DFT results

When Pt2SnBi (space group Pmmn) is calculated with r2SCAN+rVV10, the K0 is 133 GPa.
When Rh5IrSe8 (space group P2/m) is calculated with r2SCAN, the K0 is 135 GPa.
When ZnAlPS (space group Pca21) is calculated with r2SCAN, the K0 is 82 GPa.
When Ni5Ta4O15 (space group R-3) is calculated with r2SCAN, the K0 is 180 GPa.
We ran r2SCAN on strontium tetrafluoroberyllate (SrBeF4) (space group P21/c) and found that its K0 is 60 GPa.
When Li3Nb2VO6 (space group Cmcm) is calculated with r2SCAN, the K0 is 169 GPa.
When Ag3VS4 (space group P-43m) is calculated with r2SCAN, the K0 is 25 GPa.
We ran r2SCAN on Ni12Si3As (space group Im-3m) and found that its K0 is 231 GPa.